Task: estimate the r2SCAN result for a dilute solid solution of palladium in trigonal V2C [P-3m1, no. 164].
Answer: enthalpy of solution of Pd substituting for V 1.84 eV, solution energy of Pd on the V site at saturation 2.17 eV, relaxation volume of Pd on the V site 2.2 Å^3 and Pd–vacancy binding energy for Pd on the V site 1.51 eV